Task: estimate the rev-vdW-DF2 result for BN2Sc (Pmma, No. 51).
Answer: mass density 3.480 g/cm^3, average nearest-neighbour interatomic distance 1.616 Å, unit cell dimension a 4.824 Å, b 2.845 Å, length of lattice vector c 5.827 Å and ⟨dNN⟩ (Sc site, 3-fold coordination) 2.049 Å

Q: What does GGA-PBEsol give for MoZrTiN3 (P3m1)?
A: The mass density is 7.453 g/cm^3, the average nearest-neighbour interatomic distance is 2.152 Å, the unit cell dimension a is 3.071 Å, the length of lattice vector c is 7.561 Å and the ⟨dNN⟩ (Mo site, 6-fold coordination) is 2.169 Å.

Q: What does GGA-PBEsol give for millerite (NiS) (R3m)?
A: The mass density is 5.703 g/cm^3, the average nearest-neighbour interatomic distance is 2.211 Å, the unit cell dimension a is 9.415 Å, the length of lattice vector c is 3.098 Å and the ⟨dNN⟩ (S site, 5-fold coordination) is 2.265 Å.
Experiment gives it a density of 5.5 g/cm³ (millerite, specific gravity) and a = 9.616, c = 3.152 Å (millerite).

Q: What does PBE+D3(BJ) give for TiTaSe4 (P-6m2)?
A: The mass density is 7.089 g/cm^3, the average nearest-neighbour interatomic distance is 2.578 Å, the unit cell dimension a is 3.435 Å, the length of lattice vector c is 12.49 Å and the ⟨dNN⟩ (Ta site, 6-fold coordination) is 2.599 Å.

Task: estimate the GGA-PBEsol result for half-Heusler HfNiSi.
Answer: mass density 9.413 g/cm^3, average nearest-neighbour interatomic distance 2.477 Å, unit cell dimension a 5.720 Å and ⟨dNN⟩ (Ni site, 8-fold coordination) 2.477 Å

Q: What does PBE+D3(BJ) give for MoSeTe3W (P3m1, No. 156)?
A: The mass density is 8.914 g/cm^3, the average nearest-neighbour interatomic distance is 2.660 Å, the unit cell dimension a is 3.439 Å, the length of lattice vector c is 13.48 Å and the ⟨dNN⟩ (Mo site, 6-fold coordination) is 2.707 Å.

Q: What does PBE+D3(BJ) give for ScB3N4 (Pmm2)?
A: The mass density is 2.796 g/cm^3, the average nearest-neighbour interatomic distance is 1.498 Å, the unit cell dimension a is 2.633 Å, the b is 5.445 Å, the length of lattice vector c is 5.527 Å and the ⟨dNN⟩ (Sc site, 3-fold coordination) is 1.948 Å.

Q: What does GGA-PBE give for TiSbSe2Te2 (Pm)?
A: The mass density is 5.293 g/cm^3, the average nearest-neighbour interatomic distance is 2.681 Å, the unit cell dimension a is 6.924 Å, the b is 3.752 Å, the length of lattice vector c is 7.042 Å and the conventional-cell β is 92.31 deg.

Q: What does rev-vdW-DF2 give for HfSe6Sn2 (P-3m1, No. 164)?
A: The mass density is 6.336 g/cm^3, the average nearest-neighbour interatomic distance is 2.719 Å, the unit cell dimension a is 3.817 Å, the length of lattice vector c is 18.48 Å and the ⟨dNN⟩ (Sn site, 6-fold coordination) is 2.732 Å.

Q: What does GGA-PBE give for GaIn2N3 (I-4m2, No. 119)?
A: The mass density is 6.490 g/cm^3, the average nearest-neighbour interatomic distance is 2.090 Å, the unit cell dimension a is 3.441 Å, the length of lattice vector c is 14.75 Å and the ⟨dNN⟩ (N site, 4-fold coordination) is 2.117 Å.

Task: estimate the r²SCAN result for SrSnO3 (Imma) (at 2.5 GPa).
Answer: mass density 6.429 g/cm^3, average nearest-neighbour interatomic distance 2.138 Å and d_min(Sn–any atom) 2.049 Å
Experiment gives SrSnO3 (perovskite, Pnma) at ambient pressure a density of 6.434 g/cm³ (from unit-cell volume).

Q: What does GGA-PBEsol give for SnZn5S6 (P3m1)?
A: The mass density is 4.234 g/cm^3, the average nearest-neighbour interatomic distance is 2.348 Å, the unit cell dimension a is 3.805 Å, the length of lattice vector c is 19.96 Å and the ⟨dNN⟩ (Sn site, 4-fold coordination) is 2.759 Å.